1. La₂AgPbSb₄ in P4̄m2, #115: GGA-PBE density 7.679 g/cm³, mean distance to the nearest neighbour 3.227 Å, lattice constant a 4.504 Å, lattice constant c 11.51 Å, mean distance from the Pb site to its 8 nearest neighbours 3.201 Å
2. ordered Ge₁.₅Si₁.₅P₄ in C2, #5: GGA-PBEsol density 3.478 g/cm³, mean distance to the nearest neighbour 2.283 Å, lattice constant a 11.38 Å, lattice constant b 8.119 Å, lattice constant c 7.753 Å, β of the conventional cell 132.8 °